Computed values

* gaseous SnF4, name: tin tetrafluoride: G0W0@ωB97X-D3(BJ)//ωB97X-D3(BJ) (remark: not checked against measurements) binding energy of occupied level 2 (counted from the highest, with levels of like energy grouped) 17.3 eV, binding energy of occupied level 3 (counted from the highest, with levels of like energy grouped) 19.8 eV, binding energy of occupied level 4 (counted from the highest, with levels of like energy grouped) 37.1 eV
* gaseous ZnEt(CF3), name: ethyl(trifluoromethyl)zinc: G0W0@ωB97X-D3(BJ)//ωB97X-D3(BJ) (remark: not checked against measurements) binding energy of occupied level 2 (counted from the highest, with levels of like energy grouped) 11.9 eV, binding energy of occupied level 3 (counted from the highest, with levels of like energy grouped) 12.9 eV, binding energy of occupied level 4 (counted from the highest, with levels of like energy grouped) 13.2 eV, binding energy of occupied level 5 (counted from the highest, with levels of like energy grouped) 14.6 eV, binding energy of occupied level 6 (counted from the highest, with levels of like energy grouped) 14.9 eV, binding energy of occupied level 7 (counted from the highest, with levels of like energy grouped) 15.1 eV
* gaseous GaO(OH), name: hydroxooxogallium: G0W0@ωB97X-D3(BJ)//ωB97X-D3(BJ) (remark: not checked against measurements) binding energy of occupied level 2 (counted from the highest, with levels of like energy grouped) 12.1 eV, binding energy of occupied level 3 (counted from the highest, with levels of like energy grouped) 13.5 eV, binding energy of occupied level 4 (counted from the highest, with levels of like energy grouped) 14.6 eV, binding energy of occupied level 5 (counted from the highest, with levels of like energy grouped) 18.3 eV, binding energy of occupied level 6 (counted from the highest, with levels of like energy grouped) 25.6 eV, binding energy of occupied level 7 (counted from the highest, with levels of like energy grouped) 28.0 eV
* gaseous GaMe2F, name: fluorodimethylgallium: G0W0@ωB97X-D3(BJ)//ωB97X-D3(BJ) (remark: not checked against measurements) binding energy of occupied level 2 (counted from the highest, with levels of like energy grouped) 12.4 eV, binding energy of occupied level 3 (counted from the highest, with levels of like energy grouped) 13.4 eV, binding energy of occupied level 4 (counted from the highest, with levels of like energy grouped) 14.5 eV, binding energy of occupied level 5 (counted from the highest, with levels of like energy grouped) 15.5 eV, binding energy of occupied level 6 (counted from the highest, with levels of like energy grouped) 22.4 eV, binding energy of occupied level 7 (counted from the highest, with levels of like energy grouped) 22.6 eV
* gaseous Mg(NH2)(NEtMe), name: amido(ethylmethylamido)magnesium: G0W0@ωB97X-D3(BJ)//ωB97X-D3(BJ) (remark: not checked against measurements) binding energy of occupied level 2 (counted from the highest, with levels of like energy grouped) 8.8 eV, binding energy of occupied level 3 (counted from the highest, with levels of like energy grouped) 10.7 eV, binding energy of occupied level 4 (counted from the highest, with levels of like energy grouped) 12.3 eV, binding energy of occupied level 5 (counted from the highest, with levels of like energy grouped) 12.6 eV, binding energy of occupied level 6 (counted from the highest, with levels of like energy grouped) 13.5 eV, binding energy of occupied level 7 (counted from the highest, with levels of like energy grouped) 14.2 eV
* gaseous SnMe(OH), name: hydroxo(methyl)tin: G0W0@ωB97X-D3(BJ)//ωB97X-D3(BJ) (remark: not checked against measurements) binding energy of occupied level 2 (counted from the highest, with levels of like energy grouped) 11.2 eV, binding energy of occupied level 3 (counted from the highest, with levels of like energy grouped) 11.4 eV, binding energy of occupied level 4 (counted from the highest, with levels of like energy grouped) 13.6 eV, binding energy of occupied level 5 (counted from the highest, with levels of like energy grouped) 13.9 eV, binding energy of occupied level 6 (counted from the highest, with levels of like energy grouped) 14.0 eV, binding energy of occupied level 7 (counted from the highest, with levels of like energy grouped) 16.4 eV
* gaseous SnMeBr, name: bromo(methyl)tin: G0W0@ωB97X-D3(BJ)//ωB97X-D3(BJ) (remark: not checked against measurements) binding energy of occupied level 2 (counted from the highest, with levels of like energy grouped) 10.5 eV, binding energy of occupied level 3 (counted from the highest, with levels of like energy grouped) 11.1 eV, binding energy of occupied level 4 (counted from the highest, with levels of like energy grouped) 14.2 eV, binding energy of occupied level 5 (counted from the highest, with levels of like energy grouped) 15.0 eV, binding energy of occupied level 6 (counted from the highest, with levels of like energy grouped) 22.2 eV, binding energy of occupied level 7 (counted from the highest, with levels of like energy grouped) 23.3 eV
* gaseous In(O2CH)3, name: tris(formato)indium: G0W0@ωB97X-D3(BJ)//ωB97X-D3(BJ) (remark: not checked against measurements) binding energy of occupied level 2 (counted from the highest, with levels of like energy grouped) 12.1 eV, binding energy of occupied level 3 (counted from the highest, with levels of like energy grouped) 12.5 eV, binding energy of occupied level 4 (counted from the highest, with levels of like energy grouped) 14.6 eV, binding energy of occupied level 5 (counted from the highest, with levels of like energy grouped) 15.8 eV, binding energy of occupied level 6 (counted from the highest, with levels of like energy grouped) 16.4 eV, binding energy of occupied level 7 (counted from the highest, with levels of like energy grouped) 17.0 eV
* gaseous SnCl3(OtBu), name: (tert-butoxo)trichlorotin: G0W0@ωB97X-D3(BJ)//ωB97X-D3(BJ) (remark: not checked against measurements) binding energy of occupied level 2 (counted from the highest, with levels of like energy grouped) 11.2 eV, binding energy of occupied level 3 (counted from the highest, with levels of like energy grouped) 12.1 eV, binding energy of occupied level 4 (counted from the highest, with levels of like energy grouped) 12.4 eV, binding energy of occupied level 5 (counted from the highest, with levels of like energy grouped) 12.6 eV, binding energy of occupied level 6 (counted from the highest, with levels of like energy grouped) 13.0 eV, binding energy of occupied level 7 (counted from the highest, with levels of like energy grouped) 13.6 eV
* gaseous InEt3, name: triethylindium: G0W0@ωB97X-D3(BJ)//ωB97X-D3(BJ) (remark: not checked against measurements) binding energy of occupied level 2 (counted from the highest, with levels of like energy grouped) 11.8 eV, binding energy of occupied level 3 (counted from the highest, with levels of like energy grouped) 12.2 eV, binding energy of occupied level 4 (counted from the highest, with levels of like energy grouped) 12.7 eV, binding energy of occupied level 5 (counted from the highest, with levels of like energy grouped) 14.3 eV, binding energy of occupied level 6 (counted from the highest, with levels of like energy grouped) 14.7 eV, binding energy of occupied level 7 (counted from the highest, with levels of like energy grouped) 15.0 eV
* gaseous AlCpMe2, name: (cyclopentadienyl)dimethylaluminium: G0W0@ωB97X-D3(BJ)//ωB97X-D3(BJ) (remark: not checked against measurements) binding energy of occupied level 2 (counted from the highest, with levels of like energy grouped) 9.4 eV, binding energy of occupied level 3 (counted from the highest, with levels of like energy grouped) 10.2 eV, binding energy of occupied level 4 (counted from the highest, with levels of like energy grouped) 11.2 eV, binding energy of occupied level 5 (counted from the highest, with levels of like energy grouped) 13.2 eV, binding energy of occupied level 6 (counted from the highest, with levels of like energy grouped) 13.4 eV, binding energy of occupied level 7 (counted from the highest, with levels of like energy grouped) 13.6 eV
* gaseous AlH(NH2)2, name: diamidohydridoaluminium: G0W0@ωB97X-D3(BJ)//ωB97X-D3(BJ) (remark: not checked against measurements) binding energy of occupied level 2 (counted from the highest, with levels of like energy grouped) 10.4 eV, binding energy of occupied level 3 (counted from the highest, with levels of like energy grouped) 11.7 eV, binding energy of occupied level 4 (counted from the highest, with levels of like energy grouped) 13.6 eV, binding energy of occupied level 5 (counted from the highest, with levels of like energy grouped) 15.5 eV, binding energy of occupied level 6 (counted from the highest, with levels of like energy grouped) 16.4 eV, binding energy of occupied level 7 (counted from the highest, with levels of like energy grouped) 26.1 eV
* gaseous Sn(NEtMe)4, name: tetrakis(ethylmethylamido)tin: G0W0@ωB97X-D3(BJ)//ωB97X-D3(BJ) (remark: not checked against measurements) binding energy of occupied level 2 (counted from the highest, with levels of like energy grouped) 8.0 eV, binding energy of occupied level 3 (counted from the highest, with levels of like energy grouped) 8.6 eV, binding energy of occupied level 4 (counted from the highest, with levels of like energy grouped) 10.9 eV, binding energy of occupied level 5 (counted from the highest, with levels of like energy grouped) 11.3 eV, binding energy of occupied level 6 (counted from the highest, with levels of like energy grouped) 12.1 eV, binding energy of occupied level 7 (counted from the highest, with levels of like energy grouped) 12.3 eV